Computed values

Formula	Space group	Method	Result
ScNiAs	#62	r2SCAN	states at the Fermi level per eV per atom of its element (Sc 3d) 0.080; states at the Fermi level per eV per atom of its element (Ni 3d) 0.045; states at the Fermi level per eV per atom of its element (As 4s) 0.001; states at the Fermi level per eV per atom of its element (As 4p) 0.010
SrMg2Zn	#63	r2SCAN	states at the Fermi level per eV per atom of its element (Sr 4d) 0.84; states at the Fermi level per eV per atom of its element (Zn 3d) 0.004